With PBE, we obtain for SnSiO4 in P2 (remark: doubtful) a hole effective mass (harmonic mean over directions) of 5.657 m_0.

Calculations on Mg₃GeO₄ in Cm with rev-vdW-DF2 (remark: doubtful) yield a hole effective mass (harmonic mean over directions) of 2.146 m_0.

With SCAN, we obtain for NaLiB₂O₄ in I4̄ (under uniaxial strain of -1.2% in the [110] direction) a hole effective mass (harmonic mean over directions) of 3.572 m_0.

With LDA, we obtain for ScInN₂ in R3̄m a hole effective mass (harmonic mean over directions) of 0.410 m_0.

With PBE+D3(BJ), we obtain for VAsO5 in P-1 (+2% biaxial strain in the (001) plane) (remark: doubtful) a hole effective mass (harmonic mean over directions) of 7.228 m_0.

Calculations on In₂ClI in Amm2 (+1.5% axial strain along [010] at fixed cross-section) with rev-vdW-DF2 yield a hole effective mass (harmonic mean over directions) of 0.330 m_0, a strain energy of 0.424 meV/atom and a uniaxial stress (+ tensile, − compressive) of 0.356 GPa.

Calculations on CaPbHfTiO₆ in Pm (under 3 GPa) with WC (remark: doubtful: the cells may differ in a second way, such as a distortion that only some of them made, so their differences needn't come from the stated change) yield a hole effective mass (harmonic mean over directions) of 1.494 m_0.

Calculations on a sheet of Hf3S4Se2 (+1% uniaxial strain in its plane, at right angles to a shortest lattice vector) with LDA yield a hole effective mass (harmonic mean over directions) of 0.204 m_0.